Simulation summary

Formula	System	Method	WBI of the Si–Si bond to the leaving group	q_IAO(central Si) [e]	Intrinsic atomic orbital (IAO) charge of the departing silicon [e]	WBI of the forming Si–O bond
TS1 for OH⁻-induced cleavage of the Si-Si bond of the Si cluster model Si(SiH3)F2-SiH3 in water	6 further explicit waters, etchant at 1 mol/L, associative path; at this point: Si-O forms and H transfer	ωB97M-V/SMD//B3LYP-D4	0.94	1.15	0.35	0.15